{"formula": "Ba3Al2Ge2", "sg": "Immm", "xc": "r2SCAN", "remark": "metallic, and in good metals electrons carry most of the heat", "electron thermal conductivity k_e at room temperature (WF law) [W m⁻¹ K⁻¹]": 7.3, "B/G ratio": 1.60, "longitudinal wave speed c_L [km s⁻¹]": 3.83, "transverse acoustic velocity [km s⁻¹]": 2.24, "average sound velocity [km s⁻¹]": 2.48, "Debye temp. [K]": 233, "glass limit of κ_lat [W m⁻¹ K⁻¹]": 0.46}